DFT results

With r2SCAN ΔSCF on r2SCAN+rVV10 geometries, we obtain for a C atom (in C12H30MoN4; bonded to 3 H and N; one of 4 alike) of reacted Mo(NtBu)2(NMe2)2 (split into C10H24MoN3 (on W) and C2H6N (on W)) on uncovered (110) face of tungsten (areal coverage of 0.67 per square nanometer) (remark: not checked against measurements; other products may be lower) a core-level C 1s binding-energy shift (relative to C bonded to 3 H and N in gaseous Mo(NtBu)2(NMe2)2, after adding the adsorbate-free surface's work function) of -0.69 eV, an initial-state part of the C 1s shift (relative to C bonded to 3 H and N in gaseous Mo(NtBu)2(NMe2)2, after adding the adsorbate-free surface's work function) of 1.48 eV and a final-state (screening) part of the C 1s shift (relative to C bonded to 3 H and N in gaseous Mo(NtBu)2(NMe2)2, after adding the adsorbate-free surface's work function) of -2.17 eV.
Calculations on the C–Ca complex (C(O)–Ca(Zr)) in monoclinic ZrO2 (#14) (charge -2, on the O site with 3 Zr at 2.05 to 2.16 Å, atom: C with 1 O at 1.54 Å and 3 Zr at 2.18 to 2.38 Å, part of the defect) with HSE06 ΔSCF on r2SCAN geometries (remark: such values missed their lab check) yield a C 1s core-level binding energy shift relative to interstitial C in charge state +4 of -10.30 eV.
With HSE06 ΔSCF on r2SCAN+rVV10 geometries, we obtain for a C atom (bonded to 3 H and C; one of 4 alike) of intact adsorbed Zr(OEt)4 on α-cristobalite SiO2(101) with 4.9 single silanols per nm² (coverage 0.61 per nm²) (remark: not checked against measurements) a core-level C 1s binding-energy shift (relative to C bonded to 3 H and C in gaseous Zr(OEt)4) of -0.17 eV.
Calculations on a C atom (in C2H10N3Si; bonded to 3 H and N; one of 2 alike) of the adsorbed product of the step N-SiH(NMe2)2* + N2H4 → N-SiH(NMe2)(NHNH2)* + HNMe2 (earlier: SiH(NMe2)3 binds at N-H and loses NMe2 as HNMe2) on β-Si3N4(0001) surface with 6.0 NH2 and 6.0 NH groups per nm² (areal coverage of 0.67 per square nanometer) with PBEsol ΔSCF on r2SCAN+rVV10 geometries (remark: not checked against measurements; the product may have lower forms) yield a C 1s core-level shift (CLS) referenced to C with 3 H and one N as bonded neighbors in the free tris(dimethylamino)silane (3DMAS) molecule of -1.21 eV.
Calculations on a C atom (in C4H10AlO; bonded to 3 H and C; 2.6 Å above the adsorbate-free surface's top heavy atom) of reacted AlMe2(OiPr) (split into C4H10AlO (on Ga and O) and CH3 (on Ga)) on β-Ga2O3 (010) surface without adsorbates (areal coverage of 0.73 per square nanometer) with PBEsol ΔSCF on r2SCAN+rVV10 geometries (remark: not checked against measurements; the surface is metastable, as it has a lower form; other products may be lower) yield a C 1s CLS (zero at C attached to 3 H and C in gas-phase Me2AlOiPr) of -0.02 eV.
With r2SCAN ΔSCF on r2SCAN+rVV10 geometries, we obtain for a C atom (in C12H33HfN4, which has no bond to the surface; bonded to 3 H and N; C-N 1.46 Å) of reacted Hf(NEtMe)4 (turned into C12H33HfN4 (with H from the slab, with no bond to the surface)) on H-covered Ru(0001) (θ = 1 ML, fcc sites) (areal coverage of 0.63 per square nanometer) (remark: not checked against measurements; other products may be lower; the hole is probably overscreened in this small cell) a core-level C 1s binding-energy shift (relative to C bonded to 3 H and N in gaseous Hf(NEtMe)4, a mean over 4 such atoms, after adding the adsorbate-free surface's work function) of 0.08 eV and a final-state (screening) part of the C 1s shift (relative to C bonded to 3 H and N in gaseous Hf(NEtMe)4, a mean over 4 such atoms, after adding the adsorbate-free surface's work function) of -1.26 eV.
With r2SCAN ΔSCF on r2SCAN+rVV10 geometries, we obtain for a C atom (bonded to 3 H and C; one of 2 alike) of intact adsorbed AlMe2(OiPr) on pristine anatase TiO2(101) (areal coverage of 0.86 per square nanometer) (remark: not checked against measurements) a C 1s CLS (zero at C attached to 3 H and C in gas-phase Me2AlOiPr) of -0.55 eV, an initial-state part of the C 1s shift (relative to C bonded to 3 H and C in gaseous AlMe2(OiPr)) of 0.60 eV and a final-state effect on the C 1s binding-energy shift with respect to C bonded to 3 H and C in gaseous dimethylaluminum isopropoxide of -1.15 eV.
Calculations on a C atom (in C2H5S; bonded to 3 H and C) of reacted EtSH (split into C2H5S (on Al) and H (on O)) on hydroxyl-terminated alpha-Al2O3(1-102) with 4.1 terminal and 4.1 bridging OH groups per square nanometer (areal coverage of 0.82 per square nanometer) with PBEsol ΔSCF on r2SCAN+rVV10 geometries (remark: not checked against measurements; other products may be lower) yield a C 1s CLS (reference: C bonded to 3 H and C in gas-phase C2H5SH) of -1.15 eV.
Calculations on a C atom (in C12H14Hf; bonded to 3 C and Hf; C-C 1.41 to 1.49 Å, C-Hf 2.62 Å) of the adsorbed product of the step O-H* + O-Hf(MeCp)2(OMe)* → (O)2Hf(MeCp)2* + MeOH (earlier: Hf(MeCp)2Me(OMe) binds at O-H and loses Me as CH4) on HfO2(-111) (monoclinic, hydroxylated, 2.3 terminal OH nm⁻² + 2.3 bridging OH nm⁻²) (areal coverage of 0.76 per square nanometer) with HSE06 ΔSCF on r2SCAN+rVV10 geometries (remark: not checked against measurements; the product may have lower forms) yield a core-level C 1s binding-energy shift (relative to C bonded to 3 C and Hf in gaseous Hf(MeCp)2Me(OMe)) of -0.15 eV.
With HSE06 ΔSCF on r2SCAN+rVV10 geometries, we obtain for a C atom (bonded to 3 H and C; one of 2 alike) of intact adsorbed iPrOH on clean AlN(10-10) surface (areal coverage of 1.08 per square nanometer) (remark: not checked against measurements; at best metastable, as a reacted form is lower) a C 1s XPS binding-energy shift relative to C bonded to 3 H and C in gaseous propan-2-ol, mean over 2 such atoms of -0.06 eV.
With PBEsol ΔSCF on r2SCAN+rVV10 geometries, we obtain for a C atom (bonded to H and 2 C, and to Mo of the surface; C-C 1.44 to 1.45 Å, C-surface Mo 2.61 Å) of intact adsorbed NiCp2 on uncovered (110) face of molybdenum (areal coverage of 0.89 per square nanometer) (remark: not checked against measurements; partly dissociated, with a bond stretched by over 18%; at best metastable, as a reacted form is lower) an EB(C 1s) + Φ(adsorbate-free surface) − EB(C 1s of C bonded to 4 H in gas-phase CH4) of -1.54 eV.
Calculations on Ga incorporated on the Si sublattice next to vanadium incorporated on the Si sublattice in 4H-SiC (4H polytype, charge 0, on the Si site with 4 C at 1.89 to 1.90 Å and the Si site with 4 C at 1.88 to 1.89 Å, atom: C with 1 V at 1.87 Å, 2 Si at 1.87 Å and 1 Ga at 2.05 Å, 1.9 Å from the defect) with PBEsol ΔSCF on r2SCAN geometries (remark: such values missed their lab check) yield a carbon 1s core-electron binding energy minus its value at the same site in the defect-free lattice of -0.22 eV and a C 1s BE shift referenced to the mean over C sites in the pristine host of -0.19 eV.
With r2SCAN ΔSCF on r2SCAN+rVV10 geometries, we obtain for a C atom (in C6H18N3Sn; bonded to 3 H and N; one of 6 alike) of reacted Sn(NMe2)4 (split into C6H18N3Sn (on Cu) and C2H6N (on Cu)) on bare Cu(111) (coverage 0.67 per nm²) (remark: not checked against measurements; other products may be lower) a Fermi-referenced carbon 1s binding energy plus the adsorbate-free surface's work function, minus the 1s binding energy of carbon bonded to 3 H and N in gaseous Sn(NMe2)4 of -1.16 eV, a C 1s core-level shift excluding final-state screening (vs. C coordinated to 3 H and one N in Sn(NMe2)4 gas, adsorbate-free substrate work function added) of 0.80 eV and a final-state (screening) part of the C 1s shift (relative to C bonded to 3 H and N in gaseous Sn(NMe2)4, after adding the adsorbate-free surface's work function) of -1.96 eV.
Calculations on a C atom (bonded to 3 H and Si; one of 3 alike) of intact adsorbed SiMe3(NMe2) on clean In0.5Ga0.5As(110) surface (areal coverage of 0.69 per square nanometer) with r2SCAN ΔSCF on r2SCAN+rVV10 geometries (remark: not checked against measurements; the alloy is an ordered stand-in) yield a shift in carbon 1s binding energy from its value for C bonded to 3 H and one Si in N,N-dimethyltrimethylsilylamine vapour of -0.21 eV, a C 1s core-level shift in the initial-state approximation, referenced to C bonded to 3 H and Si in gaseous Me3SiNMe2 of 1.09 eV and a final-state contribution to the C 1s core-level shift relative to C bonded to 3 H and Si in gas-phase SiMe3(NMe2) of -1.30 eV.
Calculations on a C atom (in C4H10AlO; bonded to H, O and 2 C) of the adsorbed product of the step AlMe2(OiPr) → AlMe(OiPr)* + Me* on uncovered (111) face of platinum (areal coverage of 0.94 per square nanometer) with r2SCAN ΔSCF on r2SCAN+rVV10 geometries (remark: not checked against measurements; the program warned about the relaxation's electronic state; the product may have lower forms) yield a core-level C 1s binding-energy shift (relative to C bonded to H, O and 2 C in gaseous AlMe2(OiPr), after adding the adsorbate-free surface's work function) of -0.68 eV, an initial-state part of the C 1s shift (relative to C bonded to H, O and 2 C in gaseous AlMe2(OiPr), after adding the adsorbate-free surface's work function) of 1.46 eV and a final-state (screening) part of the C 1s shift (relative to C bonded to H, O and 2 C in gaseous AlMe2(OiPr), after adding the adsorbate-free surface's work function) of -2.14 eV.
With RPBE ΔSCF on r2SCAN+rVV10 geometries, we obtain for a C atom (bonded to 2 H, C and S) of intact adsorbed BuSH on uncovered (0001) face of cobalt (areal coverage of 1.19 per square nanometer) (remark: not checked against measurements; at best metastable, as a reacted form is lower) a core-level C 1s binding-energy shift (relative to C bonded to 2 H, C and S in gaseous BuSH, after adding the adsorbate-free surface's work function) of -1.41 eV.
Calculations on a C atom (in C9H24HfN3; bonded to 3 H and C; one of 3 alike) of the adsorbed product of the step O-H* + Hf(NEtMe)4 → O-Hf(NEtMe)3* + HNEtMe on hydroxylated wurtzite ZnO(10-10) (OH_t 3.0 nm⁻², OH_br 3.0 nm⁻², H2O 3.0 nm⁻²) (areal coverage of 0.75 per square nanometer) with HSE06 ΔSCF on r2SCAN+rVV10 geometries (remark: not checked against measurements; the product may have lower forms) yield a C 1s binding energy shift relative to C bonded to 3 H and one C in gas-phase Hf(NEtMe)4 of -0.95 eV.
Calculations on a C atom (in C3H8N; bonded to 3 H and N) of the adsorbed product of the step Hf(NEtMe)4 → Hf(NEtMe)3* + NEtMe* on clean TiN(100) surface (areal coverage of 0.86 per square nanometer) with PBEsol ΔSCF on r2SCAN+rVV10 geometries (remark: not checked against measurements; the product may have lower forms; the hole is probably overscreened in this small cell) yield a core-level C 1s binding-energy shift (relative to C bonded to 3 H and N in gaseous Hf(NEtMe)4, a mean over 4 such atoms, after adding the adsorbate-free surface's work function) of -1.78 eV.
With r2SCAN ΔSCF on r2SCAN+rVV10 geometries, we obtain for a C atom (in C2H3O2, which has no bond to the surface; bonded to 3 H and C) of reacted acetic acid (split into C2H3O2 (with no bond to the surface) and H (on N)) on GaN(10-10), with one NH2 on each top Ga and one H on each top N (coverage 1.01 per nm²) (remark: not checked against measurements; other products may be lower) a C 1s BE shift (reference: C attached to C and 3 H in AcOH vapor) of -2.41 eV, an initial-state C 1s binding energy shift with respect to C bound to 3 H and another C in gaseous AcOH of -1.08 eV and a final-state contribution to the C 1s core-level shift relative to C bonded to 3 H and C in gas-phase AcOH of -1.33 eV.
Calculations on a C atom (in C2H3O2; bonded to 2 O and C) of reacted acetic acid (split into C2H3O2 (on In) and H (on O)) on hydroxylated cubic bixbyite In2O3(111) (3.4 bridging OH/nm²) (areal coverage of 0.56 per square nanometer) with r2SCAN ΔSCF on r2SCAN+rVV10 geometries (remark: not checked against measurements; other products may be lower; less sure, as electrons probably drifted into a level that the hole pulls down) yield a C 1s BE shift (reference: C attached to C and 2 O in AcOH vapor) of -2.21 eV and a final-state contribution to the C 1s core-level shift relative to C bonded to 2 O and C in gas-phase AcOH of -2.01 eV.
Calculations on a C atom (in C5H7CuO2; bonded to O and 2 C; one of 2 alike) of the adsorbed product of the step Si-H* + Cu(acac)2 → Si-Cu(acac)* + Hacac on H-terminated Si(100)-(2×1) (one H per dimer atom) (areal coverage of 0.85 per square nanometer) with r2SCAN ΔSCF on r2SCAN+rVV10 geometries (remark: not checked against measurements; the product may have lower forms; less sure, as electrons probably drifted into a level that the hole pulls down) yield a carbon 1s core-electron binding energy shift (ΔCEBE) from C bonded to 4 H in gaseous CH4 of 0.30 eV and a C 1s BE shift due to final-state effects, referenced to C with 4 bonded H neighbors in CH4 vapor of -2.88 eV.
Calculations on a C atom (bonded to 2 O and C) of intact adsorbed EtCOOH on (2×2) phase of fcc-site O on Ir(111) at 1/4 ML coverage (areal coverage of 0.98 per square nanometer) with r2SCAN ΔSCF on r2SCAN+rVV10 geometries (remark: not checked against measurements; at best metastable, as a reacted form is lower) yield a ΔBE (C 1s, adsorbate-free surface WF added) vs. C bonded to 2 O and C in EtCOOH gas of -1.62 eV, an initial-state part of the C 1s shift (relative to C bonded to 2 O and C in gaseous EtCOOH, after adding the adsorbate-free surface's work function) of 1.87 eV and a final-state (screening) part of the C 1s shift (relative to C bonded to 2 O and C in gaseous EtCOOH, after adding the adsorbate-free surface's work function) of -3.49 eV.
Calculations on a C atom (bonded to 1 C at 1.50 Å and 3 Si at 1.92 to 1.98 Å; bonded to the added C; 1.4 Å into the 4H-SiC from the interface) at C on Si's site (charge +1; spin moment 1 μB; 2.3 Å into the 4H-SiC from the interface) in a stack of SiO2 on 4H-SiC(1-100) with HSE06 ΔSCF (remark: atoms' shifts narrowly missed their lab check; one small model of the interface; the mean of any spin-split line) yield a ΔEB(C 1s) relative to the mean EB inside the 4H-SiC without the defect of 1.63 eV.
Calculations on a C atom (in C6H18HfN3; bonded to 3 H and N; one of 6 alike) of the adsorbed product of the step O-H* + Hf(NMe2)4 → O-Hf(NMe2)3* + HNMe2 on hydroxylated hexagonal La2O3(0001), with 10.0 OH per nm² (coverage 0.83 per nm²) with r2SCAN ΔSCF on r2SCAN+rVV10 geometries (remark: not checked against measurements; one of several forms of this termination; the surface is metastable, as it has a lower form; the product may have lower forms; a little less sure, as it converged slowly) yield a C 1s CLS referenced to C bonded to 3 H and N in free Hf(NMe2)4, average of 8 like atoms of -1.98 eV and a final-state (screening) contribution to the C 1s core-level shift relative to C bonded to 3 H and N in gaseous Hf(NMe2)4, a mean over 8 such atoms of -0.98 eV.